Calculated properties

## amorphous In-Ga oxide (In:Ga = 3:1), O atom (bonded to 1 In and 2 Ga; 2.94 Å from the defect) at an O vacancy (charge 0; the missing O was bonded to 3 In and 1 Ga; nearest metals Ga at 1.6 Å, In at 2.0 Å, In at 2.3 Å, In at 2.7 Å and Ga at 3.4 Å)
r2SCAN meta-GGA results
remark: not checked against measurements; a learned potential made the glass; it may ionize in a larger cell; with the core hole its sign may differ
initial-state O 1s binding-energy shift (relative to its element's mean in the defect-free film): -0.27 eV
initial-state O 1s binding-energy shift (relative to the same atom without the defect): 0.01 eV

## amorphous ternary oxide containing gallium and zinc in a mole ratio of 5 to 1, O atom (bonded to 3 Ga; 2.67 Å from the defect) at an O vacancy with two H 2.7 and 4.2 Å away (charge +2; as one H on metal and a hydroxyl; the missing O was bonded to 3 Ga; the metals nearest to the vacant site are Ga at 2.0 Å, Ga at 2.1 Å, Ga at 2.4 Å, Ga at 2.8 Å and Ga at 3.4 Å)
r2SCAN meta-GGA results
remark: not checked against measurements; a learned potential made the glass; without the cell's charged background, about 0.2 eV higher per unit of positive charge; with the core hole its sign may differ
initial-state O 1s binding-energy shift (relative to its element's mean in the defect-free film): 0.56 eV
initial-state O 1s binding-energy shift (relative to the same atom without the defect): -0.18 eV

## amorphous InGaZnO4 (cooled at 3 K/ps), O atom (bonded to 3 In and 1 Ga; 3.85 Å from the defect) at an O vacancy holding one H (charge -1; as H on metal; the missing O was bonded to 1 In, 1 Ga and 1 Zn; nearest metals Zn at 1.7 Å, In at 2.0 Å, Ga at 2.6 Å, Ga at 3.4 Å and Ga at 3.6 Å)
r2SCAN meta-GGA results
remark: not checked against measurements; a learned potential made the glass; metals trap two of the electrons, and in HSE06 such forms are almost never as stable as charge +1; without the cell's charged background, about 0.2 eV higher per unit of positive charge; with the core hole its sign may differ
initial-state O 1s binding-energy shift (relative to its element's mean in the defect-free film): 0.02 eV
initial-state O 1s binding-energy shift (relative to the same atom without the defect): -0.02 eV

## amorphous InGaZnO_x (In/Ga/Zn molar ratio 1/1/2), O atom (bonded to 1 Ga and 2 Zn; 3.76 Å from the defect) at an O vacancy holding one H (charge -1; as H on metal; the missing O was bonded to 1 In, 1 Ga and 1 Zn; nearest metals Ga at 1.7 Å, In at 2.2 Å, Zn at 2.4 Å, Zn at 3.1 Å and Zn at 3.2 Å)
r2SCAN meta-GGA results
remark: not checked against measurements; a learned potential made the glass; it may ionize in a larger cell; metals trap two of the electrons, and in HSE06 such forms are almost never as stable as charge +1; without the cell's charged background, about 0.2 eV higher per unit of positive charge; with the core hole its sign may differ
initial-state O 1s binding-energy shift (relative to its element's mean in the defect-free film): -0.74 eV
initial-state O 1s binding-energy shift (relative to the same atom without the defect): -0.22 eV

## amorphous In-Zn oxide (In:Zn = 1:3), O atom (bonded to 2 In and 2 Zn; 3.31 Å from the defect) at an O vacancy holding one H (charge -1; as H on metal; the missing O was bonded to 3 In and 1 Zn; nearest metals Zn at 1.8 Å, In at 1.9 Å, Zn at 2.0 Å, In at 2.8 Å and In at 3.7 Å)
r2SCAN meta-GGA results
remark: not checked against measurements; a learned potential made the glass; it may ionize in a larger cell; metals trap two of the electrons, and in HSE06 such forms are almost never as stable as charge +1; includes a lasting rearrangement of the glass; without the cell's charged background, about 0.2 eV higher per unit of positive charge; with the core hole its sign may differ
initial-state O 1s binding-energy shift (relative to its element's mean in the defect-free film): -0.23 eV
initial-state O 1s binding-energy shift (relative to the same atom without the defect): -0.18 eV

## amorphous ternary oxide containing indium and zinc in a mole ratio of 5 to 1, O atom (bonded to 4 In; 3.43 Å from the defect) at an O vacancy holding one H (charge +1; as H on metal; the missing O was bonded to 3 In; nearest metals In at 1.9 Å, In at 2.0 Å, In at 2.1 Å, In at 3.6 Å and In at 3.7 Å)
r2SCAN meta-GGA results
remark: not checked against measurements; a learned potential made the glass; without the cell's charged background, about 0.2 eV higher per unit of positive charge; with the core hole its sign may differ
initial-state O 1s binding-energy shift (relative to its element's mean in the defect-free film): 0.40 eV
initial-state O 1s binding-energy shift (relative to the same atom without the defect): 0.01 eV

## amorphous ternary oxide containing gallium and zinc in a mole ratio of 2 to 1, O atom (bonded to 3 Ga; 3.14 Å from the defect) at interstitial H (charge -1; as a hydroxyl; nearest metals Ga at 2.3 Å, Zn at 2.4 Å, Ga at 2.5 Å, Ga at 2.5 Å and Zn at 2.7 Å)
r2SCAN meta-GGA results
remark: not checked against measurements; a learned potential made the glass; metals trap two of the electrons; includes a lasting rearrangement of the glass; without the cell's charged background, about 0.2 eV higher per unit of positive charge; with the core hole its sign may differ
initial-state O 1s binding-energy shift (relative to its element's mean in the defect-free film): 0.44 eV
initial-state O 1s binding-energy shift (relative to the same atom without the defect): -0.04 eV

## amorphous ternary oxide containing gallium and zinc in a mole ratio of 1 to 1, O atom (bonded to 1 Ga and 2 Zn; 2.68 Å from the defect) at interstitial H (charge -1; as H on metal; nearest metals Ga at 1.6 Å, Zn at 1.7 Å, Zn at 2.7 Å, Ga at 2.7 Å and Ga at 3.2 Å)
r2SCAN meta-GGA results
remark: not checked against measurements; a learned potential made the glass; usually not the lowest form at this charge; includes a lasting rearrangement of the glass; without the cell's charged background, about 0.2 eV higher per unit of positive charge; with the core hole its sign may differ
initial-state O 1s binding-energy shift (relative to its element's mean in the defect-free film): -0.10 eV
initial-state O 1s binding-energy shift (relative to the same atom without the defect): -0.08 eV

## amorphous ternary oxide containing gallium and zinc in a mole ratio of 1 to 5, O atom (bonded to 4 Zn; to 5 Zn without the defect; 3.18 Å from the defect) at an O vacancy holding one H (charge +1; as H on metal; the missing O was bonded to 1 Ga and 2 Zn; nearest metals Zn at 1.7 Å, Zn at 1.9 Å, Ga at 2.4 Å, Zn at 2.8 Å and Zn at 2.8 Å)
r2SCAN meta-GGA results
remark: not checked against measurements; a learned potential made the glass; without the cell's charged background, about 0.2 eV higher per unit of positive charge; with the core hole its sign may differ
initial-state O 1s binding-energy shift (relative to its element's mean in the defect-free film): -0.39 eV
initial-state O 1s binding-energy shift (relative to the same atom without the defect): 0.10 eV

## amorphous ternary oxide containing indium and gallium in a mole ratio of 1 to 2, O atom (bonded to 2 In and 1 Ga; 2.91 Å from the defect) at an O vacancy holding two H (charge +2; as one H on metal and a hydroxyl; the missing O was bonded to 2 In and 1 Ga; nearest metals Ga at 1.9 Å, In at 2.7 Å, Ga at 3.0 Å, Ga at 3.2 Å and In at 3.4 Å)
r2SCAN meta-GGA results
remark: not checked against measurements; a learned potential made the glass; without the cell's charged background, about 0.2 eV higher per unit of positive charge; with the core hole its sign may differ
initial-state O 1s binding-energy shift (relative to its element's mean in the defect-free film): 0.06 eV
initial-state O 1s binding-energy shift (relative to the same atom without the defect): 0.19 eV

## amorphous ternary oxide containing indium and zinc in a mole ratio of 1 to 2, O atom (bonded to 1 In and 3 Zn; 3.39 Å from the defect) at interstitial H (charge +1; as a hydroxyl; nearest metals Zn at 2.2 Å, Zn at 2.5 Å, In at 2.6 Å, In at 2.6 Å and In at 2.8 Å)
r2SCAN meta-GGA results
remark: not checked against measurements; a learned potential made the glass; without the cell's charged background, about 0.2 eV higher per unit of positive charge; with the core hole its sign may differ
initial-state O 1s binding-energy shift (relative to its element's mean in the defect-free film): -0.18 eV
initial-state O 1s binding-energy shift (relative to the same atom without the defect): 0.09 eV

## amorphous In-Zn oxide (In:Zn = 2:1), O atom (bonded to 1 In and 3 Zn; 3.09 Å from the defect) at an O vacancy (charge 0; the missing O was bonded to 1 In and 2 Zn; nearest metals Zn at 1.7 Å, In at 1.8 Å, Zn at 2.4 Å, In at 3.5 Å and In at 3.5 Å)
r2SCAN meta-GGA results
remark: not checked against measurements; a learned potential made the glass; includes a lasting rearrangement of the glass; with the core hole its sign may differ
initial-state O 1s binding-energy shift (relative to its element's mean in the defect-free film): -0.24 eV
initial-state O 1s binding-energy shift (relative to the same atom without the defect): 0.10 eV